Computed values

r2SCAN run on NaLa2TaS6 in P21/c finished: mean distance from S to its nearest neighbour = 2.449 Å